When L12 PtFe3 (+3% biaxial strain in the (111) plane, other dimensions held) is calculated with MEAM (force field), the strain energy is 29.69 meV per atom and the avg. in-plane stress (+ = tension) is 11.55 GPa.
We ran PET-OMat-S (machine-learned potential) on L12 Fe3Ga (Pm-3m) (+1% biaxial strain in the (001) plane) and found that its min. optical phonon freq. at Γ (imag. as negative) is 176.7 cm⁻¹.
When tetragonal Sr2SeH2 (I4/mmm) is calculated with DFT (LDA) (remark: without LO-TO splitting), the maximum zone-center phonon frequency (no LO-TO splitting) is 951 cm⁻¹.
When orthorhombic Al9Mo2Nb (Fmmm) is calculated with DFT-PBEsol, the min. optical phonon freq. at Γ (imag. as negative) is -50.55 cm⁻¹.